Re_4 on clean TaC(100), unreacted with the surface | RPBE (remark: the same calculation in r2SCAN+rVV10 missed its lab check) | energy of the non-flat (heaped or upright) geometry referenced to the flat-lying geometry 2.96 eV